Compound, Case, Method, Mean length of the bonds involved in the stretch [angstrom], Cartesian interatomic force constant along the bond [eV/Å²], H···O hydrogen bond distance [angstrom]
alpha-cristobalite SiO2 (101) surface carrying 4.9 × 10¹⁴ single silanols/cm², "band of the O-H stretch of hydrogen-bonded OH bonded to Si (2 modes per cell) at the reacting site before the step Hf-O-H* + SiCl4 → Hf-O-SiCl3* + HCl (earlier: HfCl4 binds at O-H and loses Cl as HCl, then H2O replaces the grafted group's Cl with OH, releasing HCl (three times)), slab model with a cell area of 1.6 nm²", r2SCAN+rVV10, 0.983, 39.5, 1.77